Formula; Space group; System; Functional; Remark; Result; experiment
Ta₃Nb₃C₂N₄; Cm, #8; -; PBEsol; -; DOS near EF (about ±0.4 eV) 0.335 states/eV per atom; -
In₂GaAlAs₃P; Cm, #8; -; PBEsol; -; "average nearest-neighbor distance around As (CN = 4) 2.529 angstrom; average nearest-neighbor distance around P (CN = 4) 2.500 angstrom"; -
InGaAlSb₃; Imm2, #44; -; PBEsol; -; "a 4.438 angstrom; unit cell dimension b 4.445 angstrom; length of lattice vector c 18.71 angstrom"; -
CeNi₂As₂; I4/mmm, #139; -; PBE; -; net spin moment 0.20 μB/atom; -
alpha-quartz germanium dioxide; P3₂21, #154; -; PBEsol; -; ΔEf -1.63 eV atom⁻¹; formation enthalpy -1.904 eV/atom (quartz type)
HfZrSi₂S₂; P4mm, #99; -; PBEsol; -; cell volume per atom 16.4 Å³ per atom; -
TiTaAlC; P3̄m1, #164; -; PBE; -; DOS near EF (about ±0.4 eV) 0.327 states/eV per atom; -
Ta₄Co₂N; Fd3̄m, #227; neutral C at an interstitial site, 28-atom cell, from the pure elements; PET-OMat-S (machine-learned potential); -; ΔEf 0.15 eV; -
KF; Fm-3m; -; PBEsol; -; "a 5.293 angstrom; D_calc 2.602 g/cm3; mean distance to the closest neighbouring atom 2.646 angstrom; separation of the closest pair of atoms 2.646 angstrom"; a = 5.33 Å (sodium chloride structure, 298 K), density 2.48 g/cm³ (carobbiite)
Mg₄Se₃Te; Cm, #8; under -1.5% of biaxial strain in the (001) plane ({10-11} on the underlying hexagonal axes); PBE+D4; -; "theoretical widest gap in the density of states around EF 1.858 eV; theoretical energy gap between occupied and unoccupied states 1.858 eV"; -
Al₂Ga₂As₃Sb; Pmm2, #25; -; PBE+D3; doubtful; harmonic mean of the directional hole effective masses 0.131 m₀; -
IrPtGeSi; Pmn2₁, #31; -; MACE-MPA-0 (machine-learned potential); without LO-TO splitting; highest Γ-point phonon frequency 369 cm-1; -